Simulation summary

Calculations on fluorine at the oxygen position (FO) in θ-Al2O3 (on the O site with 3 Al neighbours at a mean 1.79 Å, net spin 1 μB at charge 0 and 0 μB at charge -1, in a metastable form at charge -1) with DD-r2SCAN (remark: one charge is never the lowest (negative U); such values missed their lab check) yield an emission width at 0 K (hole capture at charge -1) of 0.74 eV. Calculations on an ordered monolayer of the thiol C4H10S (R-SH → RS* + H*, R = butyl, H* on a surface anion) on unmodified ZrO2(001) in the monoclinic phase (3.73 molecules per nm², 1 per cell) with optB88-vdW on rev-vdW-DF2 geometries (remark: not checked against measurements; the surface may rebuild to a lower form) yield a reaction energy per molecule (from the uncoated surface and the gas, negative if favourable) of -1.79 eV. Calculations on the reaction MoO2(acac)2* → MoO2(acac)* + acac* on Mo(110) precovered with 11.4 Si per nm² (1.75 nm² cell, acac: acetylacetonate) with rev-vdW-DF2 (remark: the barrier may be too high, as the path starts above the reactants' lowest state; DFT didn't follow the whole path) yield a Mo-O distance in the transition state (breaking bond) of 2.17 Å, a magnitude of the transition state's imaginary frequency (rigid slab) of 40 cm-1, a net Bader charge on the adsorbate in the transition state of -1.76 e and a zero-point correction to the forward barrier of -0.04 eV. Calculations on initially bare tetragonal SrTiO3(001), SrO-ended, after replacing 14.9 O per nm² by S (1.21 nm² cell) with RPBE//r2SCAN+rVV10 (remark: a rebuilt layer, which a real surface needn't reach; the slab may be too thin) yield a shift of the vacuum level from the unmodified surface (against the potential deep in the slab) of 2.58 eV. With r2SCAN on r2SCAN+rVV10 geometries, we obtain for an N atom (in C2H6N; bonded to 2 C, and to Si of the surface) of the adsorbed product of the step SiMe3(NMe2) → SiMe3* + NMe2* on bare α-quartz SiO2(0001), closed by siloxane bridges (coverage 0.70 per nm²) (remark: the product may have lower forms) a Bader charge of N (ground state) of -1.55 e, a Bader charge of N (with the core hole, counting its charge) of -1.33 e and an adsorbate's gain of Bader electrons with the core hole (which overstates the charge transfer) of 0.20. Calculations on a Ga atom (with a share of the trapped electrons; neighbours O at 1.93, 1.94 and 2.18 Å; nearest metal Ga at 2.45 Å; 2.33 Å from the defect) at an O vacancy (charge 0; the missing O was bonded to 3 Ga; nearest metals Ga at 2.1 Å, Ga at 2.1 Å, Ga at 2.3 Å, Ga at 3.0 Å and Ga at 3.2 Å) in amorphous form of Ga2O3 with HSE06 ΔSCF on r2SCAN geometries (remark: not checked against measurements; a learned potential made the glass) yield a core-level Ga 2p binding-energy shift (relative to its element's mean in the defect-free film) of -0.01 eV. Calculations on an O atom (bonded to 1 In and 2 Ga; to 1 In and 3 Ga without the defect; 2.06 Å from the defect) at an O vacancy holding one H (charge -1; as H on metal; the missing O was bonded to 2 Ga and 1 Zn; nearest metals Ga at 1.4 Å, Zn at 1.9 Å, Ga at 2.3 Å, Ga at 3.0 Å and Zn at 3.4 Å) in amorphous form of InGaZnO4 with HSE06 on r2SCAN geometries (remark: such values missed their lab check; a learned potential made the glass; it may ionize in a larger cell; metals trap two of the electrons, and in HSE06 such forms are almost never as stable as charge +1) yield a quadrupole coupling C_Q of ¹⁷O of 2.15 MHz. Calculations on Hf on Al's site next to interstitial H in rhombohedral LaAlO3 (R-3c) (charge 0, C1 symmetry, local vibrational mode: the 2nd highest of 3 found about its light atoms) with r²SCAN yield a harmonic wavenumber of 1450 cm-1 and a harmonic wavenumber (D in place of the defect's H) of 1035 cm-1. With rev-vdW-DF2, we obtain for solid Mo(iPr-amd)(C3H7N)Cl3 (C3H7N has SMILES CC(C)[N-2]) (molecular crystal, space group P21/c, 8 formula units per primitive cell, hypothetical packing copied from the W analogue, an ordered model of a disordered crystal) (remark: this method missed its lab check on differences between like compounds; this functional's sublimation energies depend on the pseudopotentials) a static sublimation energy (no vibrations) of 132.5 kJ/mol, a sublimation enthalpy at 298 K (estimated as the static energy minus 2RT) of 127.5 kJ/mol, an energy to separate the crystal into unrelaxed molecules of 139.6 kJ/mol and an energy change of a free molecule on relaxing from its shape in the crystal of -7.2 kJ/mol. With r²SCAN, we obtain for an In atom (with a share of the trapped electrons; neighbours O at 2.16, 2.21, 2.39 and 2.52 Å; nearest metal In at 3.09 Å; 2.83 Å from the defect) at interstitial H (charge -1; as a hydroxyl; nearest metals In at 2.5 Å, Ga at 2.7 Å, In at 2.8 Å, In at 2.8 Å and Ga at 2.9 Å) in amorphous oxide of In and Ga in the atomic ratio 2:1 (remark: not checked against measurements; a learned potential made the glass; it may ionize in a larger cell; metals trap two of the electrons, and in HSE06 such forms are almost never as stable as charge +1; includes a lasting rearrangement of the glass; without the cell's charged background, about 0.2 eV higher per unit of positive charge; with the core hole its sign may differ) an initial-state In 1s binding-energy shift (relative to its element's mean in the defect-free film) of 0.17 eV and an initial-state In 1s binding-energy shift (relative to the same atom without the defect) of 0.19 eV. Calculations on a Si atom (bonded to 4 O at 1.58 to 1.68 Å; 3.3 Å from the defect's centre; 0.3 Å into the amorphous SiO2 from the interface) at an O vacancy (charge +2; 3.2 Å into the amorphous SiO2 from the interface) in a stack of amorphous SiO2 on an amorphous InGaZnO4 substrate with HSE06 ΔSCF (remark: atoms' shifts narrowly missed their lab check; one small model of the interface; includes a wider rearrangement of the stack; atoms move off their sites; the frozen core made Si's shifts 12% too large in test molecules) yield a core-level Si 2p binding-energy shift (relative to the same atom without the defect) of 0.91 eV. With ωB97M-V/C-PCM//B3LYP-D4, we obtain for the attack of HF2⁻, accompanied by NH4⁺, that cleaves the Si–N bond of Si(CH2SiH3)(OH)2-NHSiH3 (a molecular model of SiCN) in water (3 further explicit waters, etchant at 1 mol/L, its parts already together, associative path) (remark: this method missed its lab check) a Gibbs energy of the reactant complex relative to the separated reactants (25 °C) of 13.5 kJ/mol, a Gibbs energy of the first transition state relative to the separated reactants (Si-F forms, 25 °C) of 68.5 kJ/mol, a Gibbs energy of the intermediate relative to the separated reactants (adduct, 25 °C) of 16.3 kJ/mol, a Gibbs energy of the second transition state relative to the separated reactants (Si-N breaks, 25 °C) of 12.9 kJ/mol and a Gibbs energy of the product complex relative to the separated reactants (25 °C) of -22.7 kJ/mol.